{"formula": "self-trapped holes (a peroxide at charge +2) in amorphous Ga-Zn oxide (Ga:Zn = 1:2)", "xc": "HSE06 (relaxed in HSE06)", "remark": "a learned potential made the glass; not checked against measurements, and a related check on crystals missed", "standard deviation over sites at the top of the valence band of the effective correlation energy U [eV]": 0.55}